Simulation summary

dried non-crystalline SiO2 with strained, surface-exposed Si and free OH at an areal density of 1.4 nm⁻², C atom (bonded to 3 H and Si; one of 3 alike) of intact adsorbed SiMe3(NEt2), coverage = 0.69/nm2
functional: HSE06 ΔSCF on r2SCAN+rVV10 geometries
remark: its lab check passed, but had no case like this; one small patch, and a learned potential made the glass; the surface is metastable, as it has a lower form
E_B(C 1s) (adsorbate-free surface E_vac = 0, calibrated to one experimental line): 290.60 eV